| crystal | space group | system | method | result | expt. |
|---|---|---|---|---|---|
| LaBi$_2$O$_4$I | P4/mmm | temperature: 300 | Boltzmann equation in the hybrid HSE06 | mean lattice thermal conductivity at 300 K by the Boltzmann equation in HSE06 4.14 W/(m K); lattice thermal conductivity in its worst direction at 300 K by the Boltzmann equation in HSE06 1.04 W/(m K); ratio of the best direction's lattice thermal conductivity to the worst's at 300 K by the Boltzmann equation in HSE06 5.46; mean width of the phonons, as a share of their frequency, at 300 K by the Boltzmann equation in HSE06 3.90 %; share of the lattice thermal conductivity that is tunnelling between modes at 300 K by the Boltzmann equation in HSE06 5.36 % | - |
| Al$_2$Si$_2$O$_7$ | C2/c | - | HSE06 hybrid DFT | computed least direct gap 7.20 eV | - |
| BiCrTeO$_6$ | P$\bar{3}$1c | - | r2SCAN with the gap of HSE06, with independent particles | film's extinction coefficient k at 365 nm 0.00; film's refractive index n at 365 nm 2.33 | - |
| MgHg$_2$Cd$_2$Te$_5$ | I$\bar{4}$m2 | - | r2SCAN meta-GGA | net magnetic moment 0.00 μB/atom | - |
| Sb4AsTe7 | P-3m1 | - | r2SCAN meta-GGA | root-mean-square Fermi velocity 4.40 10⁵ m/s; plasma frequency along a 2.78 eV; plasma frequency along b 2.78 eV; plasma frequency along c 1.87 eV; mean plasma frequency within the layers in r2SCAN 2.78 eV | - |
| NiWO4 | P2/c | - | r2SCAN meta-GGA | lowest optical vibration at Γ 98 cm⁻¹ | - |
| carlfriesite (CaTe$_3$O$_8$) | - | - | HSE06 hybrid DFT | computed least direct gap 3.77 eV; computed band gap with spin-orbit coupling 3.65 eV | - |
| Ca2AlTaO6 | P21/c | - | fully quasi-harmonic phonons in HSE06 (with r2SCAN's k-mesh correction) | mean linear thermal expansion at 300 K in the full quasi-harmonic approximation by HSE06 8.8 10⁻⁶/K | - |
| zirconium monogermanide | Pm$\bar{3}$m | - | r2SCAN meta-GGA | volume 19.1 Å³/atom | - |
| NbSb$_3$O$_8$ | Pc | - | r2SCAN+rVV10 | volume 13.2 Å³/atom | - |
| YZr$_4$Ru$_5$ | P4/mmm | - | phonons alone in r2SCAN, at 300 K | mean free path of electrons at 300 K in r2SCAN, with any correction for spin-orbit coupling 33.8 nm; phonon-limited resistivity at 300 K 6.10 μΩ cm | - |
| CdGaAsS | R3m | - | r2SCAN meta-GGA | lattice thermal conductivity in its best direction at 300 K by the Boltzmann equation in r2SCAN 14.62 W/(m K) | - |
| LaTcSi | P4/nmm | - | r2SCAN, with independent particles | film's extinction coefficient k at 365 nm 2.41; film's refractive index n at 365 nm 2.76 | - |
| Al$_2$GeTe | I$\bar{4}$2d | - | strained cells' stresses (r2SCAN) | longitudinal modulus, as AMSET was given it 99 GPa | - |
| inverse perovskite potassium auride oxide | - | (211) surface | r2SCAN meta-GGA | surface energy 0.35 J/m2 | - |
| Zr3Ir | I-42m | (101) surface | r2SCAN meta-GGA | surface energy 1.81 J/m2 | - |
| Y3InO6 | R-3 | - | r2SCAN0 | static dielectric constant 10.8 | - |
| zinc telluride | - | - | r2SCANh | electronic permittivity 7.38; lowest optical vibration at Γ 177 cm⁻¹; highest vibration at Γ, with the longitudinal shift 206 cm⁻¹ | electronic permittivity = 7.4 |
| cadmium telluride | - | - | r2SCAN with independent particles and G0W0's gap, where absorption reaches 1 per μm | photon energy at which absorption reaches 1 per μm 1.81 eV | - |
| Ti$_2$MoIr | Fm$\bar{3}$m | (211) surface | r2SCAN meta-GGA | surface energy 2.85 J/m2 | - |
| scheelite-type BaWO4 | I41/a | - | r2SCANh | volume 16.8 Å³/atom | - |
| ordered Mg$_{0.25}$Hg$_{0.75}$Se | P$\bar{4}$3m | - | Boltzmann equation in r2SCAN+rVV10 | mean width of the phonons, as a share of their frequency, at 300 K by the Boltzmann equation in r2SCAN 11.60 % | - |
| BaCrN$_2$ | P4/nmm | - | r2SCAN meta-GGA | volume 15.0 Å³/atom | - |
| Ca$_2$MnSbO$_6$ | C2/m | - | r2SCAN+U | largest atomic moment 3.34 μB; magnetisation 0.00 T; lead of parallel spins over the best other order -4 meV per magnetic atom | - |